{"formula": "VPdPtAu", "sg": "P4mm", "xc": "r²SCAN", "field gradient Vzz (Pt) [×10²¹ V/m²]": 8.80, "field gradient's asymmetry (Pt)": 0.50, "field gradient Vzz (Au) [×10²¹ V/m²]": 6.55, "field gradient's asymmetry (Au)": 0.17}
{"formula": "KGdO2", "sg": "#166", "xc": "r2SCAN with spin–orbit coupling", "orbital moments (spins along a, Gd) [μB]": 0.016, "orbital moments (spins along [0.16 0.32 1], Gd) [μB]": 0.018}
{"formula": "Na3CeCr2Se6", "sg": "#12", "xc": "r²SCAN", "electrons per atom (filled shells, Ce 4f)": 1.3, "band centre from the Fermi level (filled shells, Ce 4f) [eV]": -0.32}
{"formula": "Sc6AuZn5", "sg": "#65", "case": "197Au Mössbauer resonance", "xc": "r²SCAN", "quadrupole splitting (Au) [mm/s]": 0.35, "field gradient Vzz (Au) [×10²¹ V/m²]": 3.26, "field gradient's asymmetry (Au)": 0.01}
{"formula": "calcium magnesium metasilicate diopside", "case": "Si_Mg, in the growth that favours it most", "xc": "r2SCAN with HSE06 band edges", "remark": "further charges may be stable", "formation energy with Fermi level at valence band top (charge +1) [eV]": -0.67}
{"formula": "CdSnSbP", "sg": "#24", "xc": "r2SCAN+rVV10", "rms displacement along one axis at 0 K (Cd) [Å]": 0.047, "rms displacement along one axis at 0 K (Sn) [Å]": 0.040, "rms displacement along one axis at 0 K (Sb) [Å]": 0.041, "rms displacement along one axis at 0 K (P) [Å]": 0.052}
{"formula": "CuGePS", "sg": "#160", "xc": "GW (G0W0@HSE06)", "calculated least direct gap [eV]": 0.88}
{"formula": "Ca2MgPt3", "sg": "R-3m", "xc": "r²SCAN", "daylight through a 10 nm film [%]": 40}
{"formula": "LaCeH2S2", "sg": "#187", "xc": "r²SCAN", "mean electron effective mass [m_e]": 0.64}
{"formula": "Sc2Fe2Ga2C", "sg": "#12", "xc": "r2SCAN with spin–orbit coupling", "orbital moments (spins along [1 0 0.66], Fe) [μB]": 0.052, "orbital moments (spins along b, Fe) [μB]": 0.037}
{"formula": "Sr5Zn", "sg": "#12", "xc": "r²SCAN", "field gradient Vzz (Zn) [×10²¹ V/m²]": 1.48, "field gradient's asymmetry (Zn)": 0.89, "quadrupole coupling size (Zn) [MHz]": 4.38, "highest NQR line (Zn) [MHz]": 1.18}
{"formula": "Nb2Au", "sg": "#139", "xc": "r²SCAN", "quadrupole coupling size (Au) [MHz]": 286, "highest NQR line (Au) [MHz]": 143}
{"formula": "trigonal GeO2(10-11)/HfGeO4(001) junction", "xc": "r2SCAN+rVV10", "work of separation [J/m²]": 1.34, "interface dipole [eV]": 0.59}
{"formula": "Y3CoAlS7", "sg": "#173", "case": "(11-20) surface, Y termination above YS, from the bulk band edges", "xc": "HSE06", "surface electron affinity [eV]": 2.53}
{"formula": "Rb2NaCaF6", "sg": "Fm-3m", "xc": "HSE06", "sizes of the largest moments within atomic spheres (F) [μB]": 0.17}
{"formula": "BaPdPtO6", "sg": "#149", "xc": "r²SCAN", "rms displacement along one axis at 298 K (Ba) [Å]": 0.101, "rms displacement along one axis at 298 K (Pd) [Å]": 0.077, "rms displacement along one axis at 298 K (Pt) [Å]": 0.077, "rms displacement along one axis at 298 K (O) [Å]": 0.105}